HSE06 on r²SCAN geometries run on amorphous InGaZnO4 generated with a cooling rate of 3 K/ps, O atom (bonded to 1 In, 1 Ga and 1 Zn; 3.90 Å from the defect) at interstitial H (charge -1; as H on metal; nearest metals In at 1.8 Å, Ga at 2.1 Å, Ga at 2.6 Å, Ga at 2.8 Å and Ga at 2.8 Å) (remark: such values missed their lab check; a learned potential made the glass; usually not the lowest form at this charge; includes a lasting rearrangement of the glass) finished: ¹⁷O quadrupole coupling constant (C_Q) = 4.02 MHz
r2SCAN meta-GGA run on amorphous In-Ga-Zn oxide (In:Ga:Zn = 1:4:1), O atom (bonded to 3 Ga and 1 Zn; 2.67 Å from the defect) at interstitial H (charge +1; as a hydroxyl; nearest metals Ga at 2.3 Å, Zn at 2.5 Å, Ga at 2.5 Å, Ga at 2.5 Å and Zn at 2.8 Å) (remark: such values missed their lab check; a learned potential made the glass) finished: ¹⁷O quadrupole coupling constant (C_Q) = 2.10 MHz, EFG asymmetry parameter η = 0.19
HSE06 on r²SCAN geometries run on a-In–Ga–Zn–O with cation ratio In:Ga:Zn = 4:1:1, O atom (bonded to 2 In and 1 Zn; 3.92 Å from the defect) at interstitial H (charge -1; as H on metal; nearest metals In at 1.9 Å, Zn at 2.0 Å, In at 2.0 Å, Ga at 3.2 Å and In at 3.5 Å) (remark: such values missed their lab check; a learned potential made the glass; usually not the lowest form at this charge) finished: ¹⁷O quadrupole coupling constant (C_Q) = 5.49 MHz
LAK on r²SCAN geometries run on a-In–Ga–Zn–O with cation ratio In:Ga:Zn = 2:2:1, O atom (bonded to 1 In and 2 Zn; 3.81 Å from the defect) at interstitial H (charge -1; as a hydroxyl; nearest metals Ga at 2.4 Å, In at 2.6 Å, In at 2.7 Å, In at 3.2 Å and In at 3.2 Å) (remark: such values missed their lab check; a learned potential made the glass; metals trap two of the electrons, and in HSE06 such forms are almost never as stable as charge +1; includes a lasting rearrangement of the glass) finished: ¹⁷O quadrupole coupling constant (C_Q) = 3.80 MHz
HSE06 on r²SCAN geometries run on amorphous Ga-Zn oxide (Ga:Zn = 2:1), O atom (bonded to 2 Ga and 1 Zn at 1.83 to 1.95 Å), defect-free, quenched sample 1 (remark: such values missed their lab check; a learned potential made the glass) finished: ¹⁷O quadrupole coupling constant (C_Q) = 5.70 MHz
r2SCAN meta-GGA run on amorphous In-Ga-Zn oxide (In:Ga:Zn = 1:2:1), O atom (bonded to 2 In and 2 Ga; 3.45 Å from the defect) at an O vacancy holding one H (charge -1; as H on metal; the missing O was bonded to 1 In, 2 Ga and 1 Zn; nearest metals Ga at 1.8 Å, In at 2.0 Å, In at 2.2 Å, Zn at 2.5 Å and In at 3.2 Å) (remark: such values missed their lab check; a learned potential made the glass; the structure isn't a minimum in HSE06; metals trap two of the electrons, and in HSE06 such forms are almost never as stable as charge +1) finished: ¹⁷O quadrupole coupling constant (C_Q) = 3.58 MHz, EFG asymmetry parameter η = 0.56
LAK on r²SCAN geometries run on amorphous Ga2O3, O atom (bonded to 3 Ga; 3.68 Å from the defect) at an O vacancy holding one H (charge +1; as H on metal; the missing O was bonded to 3 Ga; nearest metals Ga at 1.8 Å, Ga at 1.9 Å, Ga at 2.4 Å, Ga at 3.3 Å and Ga at 3.6 Å) (remark: such values missed their lab check; a learned potential made the glass) finished: ¹⁷O quadrupole coupling constant (C_Q) = 6.73 MHz
LAK on r²SCAN geometries run on non-crystalline In-Ga oxide of metal composition In:Ga = 3:1, O atom (bonded to 3 In; 2.81 Å from the defect) at interstitial H (charge -1; as H on metal; nearest metals In at 1.8 Å, In at 1.9 Å, Ga at 2.8 Å, Ga at 3.2 Å and In at 3.5 Å) (remark: such values missed their lab check; a learned potential made the glass; usually not the lowest form at this charge) finished: ¹⁷O quadrupole coupling constant (C_Q) = 5.01 MHz